First-principles data

tetragonal AgPd$_3$La$_2$Sb$_4$ (P-4m2) | r²SCAN | ε$_2$ at 3 eV excluding the intraband (Drude) term 11 | ε$_2$ at 5 eV excluding the intraband (Drude) term 8.0
orthorhombic Sn$_6$CuY$_2$ (Cmmm) | r²SCAN | bandwidth of hyperbolic dispersion 0.00 eV | mean imaginary dielectric constant ε₂ due to interband transitions at wavelengths of 800 to 2500 nm 51
monoclinic Ir$_3$RhGe$_4$ (Pm) | r²SCAN | real part of the dielectric function at 633 nm 7.4 | ε$_2$ at 633 nm 16
Ti4Ag3 (I4/mmm) | r²SCAN | Fermi-level density of states 0.51 per eV per atom
triclinic C$_{18}$H$_{15}$BrNO$_3$P (P-1) | r2SCAN+rVV10 | electron occupation of the 2p subshell per oxygen atom 4.7 | oxygen 2p band centre (filled states only, valence band top at zero) -4.76 eV | electron occupation of the 2p subshell per nitrogen atom 4.1 | nitrogen 2p band centre (filled states only, valence band top at zero) -5.75 eV | electron occupation of the 4p subshell per bromine atom 5.0 | bromine 4p band centre (filled states only, valence band top at zero) -2.40 eV
Cs2PdPt2S4 (Fmmm) | r2SCAN+rVV10 | effective mass of holes in the c direction 1.3 m_0 | m$_h$* (∥ a) 1.6 m_0 | hole effective mass along b 2.1 m_0
orthorhombic K$_3$BrF$_2$ (Immm) | r2SCAN+rVV10 | mean atomic volume 25 A^3/atom
monoclinic Sn$_2$NpLi$_3$S$_6$ (C2/m) | r²SCAN | heat of formation -1.2 eV per atom
triclinic CrRa$_2$N$_3$ (P-1) | r²SCAN | electric field gradient (EFG) V$_{zz}$ at chromium nuclei 4.67 ×10²¹ V/m² | EFG asymmetry parameter η at the Cr site 0.91 | Cr quadrupolar coupling constant C$_Q$ (absolute value) 17.0 MHz | frequency of the uppermost Cr NQR line 9.56 MHz
monoclinic CsYP2Se5S2 (C2) | r2SCAN+rVV10 shifted to the HSE06 gap | RI at 589 nm (10° from the c axis) 2.38 | n (E ∥ b, λ = 589 nm) 2.49 | refractive index (589 nm, nearly ⊥ bc plane) 2.58
Mg5Au3In (P63/mcm) | r²SCAN | ε$_2$ at 0.5 eV excluding the intraband (Drude) term 152 | ε$_2$ at 0.75 eV excluding the intraband (Drude) term 72 | ε$_2$ at 1 eV excluding the intraband (Drude) term 55 | ε$_2$ at 1.25 eV excluding the intraband (Drude) term 34 | ε$_2$ at 1.5 eV excluding the intraband (Drude) term 25 | ε$_2$ at 2 eV excluding the intraband (Drude) term 14
orthorhombic ZnLa$_6$Si$_2$ (Immm) | r²SCAN | electron occupation of the 5d subshell per lanthanum atom 2.3 | normalized first moment of the occupied La 5d projected density of states about E$_F$ -1.27 eV | electron occupation of the 4f subshell per lanthanum atom 0.1 | normalized first moment of the occupied La 4f projected density of states about E$_F$ -1.00 eV | electron occupation of the 3d subshell per zinc atom 9.9 | normalized first moment of the occupied Zn 3d projected density of states about E$_F$ -6.88 eV